Simulation summary

- SiF2I2 adsorbed on Co/Si-terminated CoSi2(110): rev-vdW-DF2 (remark: this method missed its lab check on binding energies) Gibbs adsorption energy within the harmonic approximation at 200 °C and 10 Pa 0.49 eV, Gibbs adsorption energy within the harmonic approximation at 300 °C and 10 Pa 0.75 eV, Gibbs adsorption energy within the harmonic approximation at 400 °C and 10 Pa 1.01 eV
- hydroxylated monoclinic ZrO2(-111), with 4.5 bridging OH per nm², Cl atom (bonded to Ta, and to Zr of the surface) of intact adsorbed TaCl5, coverage 0.75 per nm²: r²SCAN ΔSCF on r²SCAN+rVV10 geometries (remark: its lab check passed, but had no case like this; a bond of the surface opens) binding energy Eb of the chlorine 2p3/2 level with respect to the vacuum level of the surface without adsorbates (calibrated to one measured line) 203.41 eV
- reaction cyclo[C(CH3)CH(Si)CHCHCH]* → (MeCp)* + Si* on Sc/Si-terminated ScSi(010) (axes c < a < b): optB88-vdW//rev-vdW-DF2 (remark: the same calculation in rev-vdW-DF2 missed its lab check; no saddle, as the path falls straight to the products) top of the proposed energy profile, referenced to the adsorbed reactant 0.09 eV
- V_N near the Al₀.₅Ga₀.₅N/GaN(0001) interface, with the Al₀.₅Ga₀.₅N pseudomorphic, 1.6 Å into the GaN from interface 1, the Ga face, (0001), of GaN against Al0.5Ga0.5N, at a site bonded to 4 Ga: DFT-r2SCAN (remark: one site in one model; shallow levels aren't counted) thermodynamically stable charge state for all Fermi levels in the GaN gap 1 e
- Sr/Ge co-doped zinc-blende AlN (8.33% Sr and 8.33% Ge, as fractions of cation sites), stress-free, one quasi-random Al40Sr4Ge4N48 cell: DFT-PBEsol (remark: not checked against measurements) relative energy with respect to the wurtzite phase 26.5 meV per formula unit
- cubic Al1 Mo3 in #223, Bi dopant on an Al site: PBEsol on r²SCAN geometries (remark: not checked against measurements) Bi impurity formation energy, referenced to bulk Bi and bulk Al 2.71 eV
- a Si dangling bond (backed by two O and one Si) near the interface of SiO2 on Si(111), 1.4 Å into the amorphous SiO2 from interface 1, total charge 0, reaction: Si• + NH3 → Si-NH2 + H: r²SCAN+rVV10 (remark: one path at one site in one model; the bonds that change differ from those named; the released atom ends up bonded, not free; only one step of a longer route, starting from an intermediate; not checked against measurements) Ea,rev 0.25 eV
- amorphous In-Ga oxide (In:Ga = 1:2), O atom (bonded to 2 In and 1 Ga; 2.92 Å from the defect) at an O vacancy holding two H (charge 0; as two H on metals; the missing O was bonded to 3 Ga; nearest metals Ga at 1.9 Å, Ga at 2.3 Å, Ga at 2.7 Å, Ga at 3.0 Å and Ga at 3.3 Å): HSE06 on r²SCAN geometries (remark: such values missed their lab check; a learned potential made the glass; includes a lasting rearrangement of the glass) ¹⁷O quadrupolar coupling constant C_Q 5.01 MHz